First-principles data

## Ca3Zn2Sb4 [C2/m]
r2SCAN+rVV10 results
Ca 3d PDOS at E_F (states/eV/Ca atom): 0.093
Zn 3d PDOS at E_F (states/eV/Zn atom): 0.007
Sb 5s PDOS at E_F (states/eV/Sb atom): 0.012
Sb 5p PDOS at E_F (states/eV/Sb atom): 0.24

## AgSbSe2 [R-3m, rhombohedral]
HSE06 results
calculated band gap: 0.2 eV
experiment: AgSbSe2 (Fm-3m): band gap = 0.58 eV (298 K)